DFT results

SOGGA predicts that a substitutional arsenic impurity at the bismuth site ($\mathrm{As_{Bi}}$) in Sr$_{2}$HgPBi (space group P$\bar{1}$, triclinic) (1-in-6 replacement) (remark: doubtful: it includes the strain energy of another functional's geometry) has a substitution energy of -0.13 eV. DFT-HSE06 gives Ca substituting for K in K2Na2ThO4 (space group C2/m) (1 in 6) a substitution energy of -1.14 eV. DFT-PBEsol gives a substitutional titanium impurity at the zirconium site ($\mathrm{Ti_{Zr}}$) (13-fold site) in RuZr$_{5}$ (space group C2/m, monoclinic) (1-in-30 replacement) a substitution energy of 0.22 eV. r2SCAN+rVV10 gives a substitutional vanadium impurity at the aluminum site (11-fold site) in Al$_{3}$Pt$_{2}$ (space group P$\bar{3}$m1, trigonal) (1-in-27 replacement) (remark: doubtful: it includes the strain energy of another functional's geometry) a substitution energy of 1.61 eV. DFT-HSE06 predicts that a substitutional strontium impurity at the rubidium site ($\mathrm{Sr_{Rb}}$) in AgKRbP (space group Amm2, orthorhombic) (1-in-8 replacement) (remark: doubtful) has a substitution energy of 0.16 eV. BEEF-vdW predicts that a substitutional lanthanum impurity at the uranium site ($\mathrm{La_{U}}$) in CoUAs$_{2}$ (space group P4/nmm, tetragonal) (1-in-8 replacement) (remark: doubtful: it includes the strain energy of another functional's geometry) has a substitution energy of -0.84 eV. DFT-HSE06 predicts that a substitutional mercury impurity at the aluminum site ($\mathrm{Hg_{Al}}$) (3-fold site) in SnAl$_{5}$Sr$_{5}$ (space group P$\bar{6}$m2, hexagonal) (1-in-20 replacement) (remark: doubtful) has a substitution energy of -0.34 eV. DFT-PBEsol gives a substitutional tin impurity at the niobium site ($\mathrm{Sn_{Nb}}$) in fergusonite NbYO$_{4}$ (space group C2/c, monoclinic) (1-in-4 replacement) a substitution energy of 6.32 eV. r2SCAN+rVV10 gives P substituting for Se (site 3 of 5) in Cd7ZnSe5Te3 (space group P3m1) (1 in 15) a substitution energy of 2.00 eV. r2SCAN+SOC predicts that a substitutional hafnium impurity at the zirconium site ($\mathrm{Hf_{Zr}}$) (site 3 of 3) in Ru$_{4}$Zr$_{5}$Sc (space group P4/mmm, tetragonal) (1-in-20 replacement) (remark: doubtful: it includes the strain energy of another functional's geometry) has a substitution energy of -0.25 eV. SevenNet-l3i5 (machine-learned potential) predicts that a substitutional tungsten impurity at the tantalum site ($\mathrm{W_{Ta}}$) in CoRuTaTi (space group Pmmm, orthorhombic) (1-in-8 replacement) has a substitution energy of 0.65 eV. vdW-DF gives a substitutional nickel impurity at the chromium site ($\mathrm{Ni_{Cr}}$) in Cr$_{2}$YO$_{6}$ (space group P$\bar{3}$1m, trigonal) (1-in-6 replacement) (remark: doubtful: it includes the strain energy of another functional's geometry) a substitution energy of 4.11 eV. r2SCAN+D3(BJ)-ATM gives a substitutional arsenic impurity at the sulfur site ($\mathrm{As_{S}}$) in YbCsS$_{2}$ (space group P6$_{3}$/mmc, hexagonal) (1-in-16 replacement) a substitution energy of 2.79 eV. BLYP predicts that a substitutional gold impurity at the copper site ($\mathrm{Au_{Cu}}$) in Cu$_{4}$PtNb (space group F$\bar{4}$3m, cubic) (1-in-16 replacement) (remark: doubtful: it includes the strain energy of another functional's geometry) has a substitution energy of 0.49 eV. DFT-r2SCAN gives a substitutional palladium impurity at the germanium site ($\mathrm{Pd_{Ge}}$) in chalcopyrite MgGeP$_{2}$ (1-in-10 replacement) a substitution energy of 1.98 eV. DFT-r2SCAN gives a substitutional barium impurity at the titanium site ($\mathrm{Ba_{Ti}}$) in columbite TiO$_{2}$ (1-in-16 replacement) a substitution energy of 6.70 eV.